DFT results

PBE predicts that CuAu-I-type GaSb0.5As0.5 has a lattice constant a of 4.235 Å, a lattice constant c of 5.983 Å, a density of 5.201 g/cm³, a mean distance to the nearest neighbour of 2.565 Å, a shortest distance from Ga to its first shell of neighbours of 2.535 Å and a longest distance from Ga to its first shell of neighbours of 2.652 Å.
SevenNet-l3i5+D3(BJ) (machine-learned potential) gives HfGeSi2O8 in C2 a volume of 15.9 Å³/atom.
rev-vdW-DF2 predicts that B2NP in P-6m2 (under an applied pressure of 3 GPa) has a hole mass (harmonic mean over directions) of 0.104 m_e.
PBE predicts that HfPtS2Te2 in Pm (+1% biaxial strain in the (001) plane) (remark: doubtful) has a density of states within about 0.2 eV of the Fermi level of 0.121 states/eV per atom.
LAK predicts that Sr2HfPbO6 in P4/m has a hole mass (harmonic mean over directions) of 1.253 m_e.
rev-vdW-DF2 gives SnC in Imm2 a density of states within about 0.2 eV of the Fermi level of 0.264 states/eV per atom.
PBE predicts that Ge3Sn2Se2Te3 in I4mm (at 2 GPa) has a calculated band gap of 0.21 eV.
PBE0@PBE predicts that ZnSiN2 in R3m (+1.6% biaxial strain in the (0001) plane) has a calculated band gap of 2.55 eV.
LDA gives ordered In0.5Ga0.5N in P3m1 (under uniaxial strain of -4.5% in the [1-100] direction) an energy relative to the unstrained cell of 15.88 meV/atom and a uniaxial stress, positive in tension of -8.314 GPa.
PBEsol gives Al3B3N5P in Cm a hole mass (harmonic mean over directions) of 0.535 m_e.
PET-MAD-S 1.6 (machine-learned potential) predicts that ordered CsCl0.25Br0.75 in Cmmm has a volume of 39.1 Å³/atom.
PET-OMat-S (machine-learned potential) gives In2GaAs3 in P3m1 a lowest optical phonon at the zone centre (negative if imaginary) of 39.09 cm⁻¹.